Simulation summary

Sr$_{2}$ScO$_{3}$F [#129]
functional: SOGGA
ε$_{∞}$ (isotropic average): 3.649
long-wavelength refractive index n$_{∞}$ averaged over polarisation directions: 1.910
refractive index difference n$_{e}$ − n$_{o}$: -0.073

β-GaS [P63/mmc]
functional: PBE0
computed widest band gap in the vicinity of the Fermi level: 3.083 eV
computed E$_{LUMO}$ − E$_{HOMO}$: 3.083 eV
observed: band gap 2.5 eV

SrAu$_{3}$Zn$_{2}$ [#191], Li$_{Zn}$ center, 25% Li-doped
functional: PBEsol
remark: doubtful
N(E) within ~0.4 eV of E$_{F}$: 0.379 states/eV per atom

GaAlAsSb [Cm]
functional: PET-MAD-S 1.6 (machine-learned potential)
G$_{Hill}$: 24.53 GPa
Hill-averaged Young's modulus: 65.00 GPa
Hill-averaged Poisson ratio: 0.325
aggregate compressional wave velocity V$_{P}$: 4.047 km/s
polycrystalline transverse sound velocity: 2.060 km/s
θ$_{D}$ from elastic constants: 248.8 K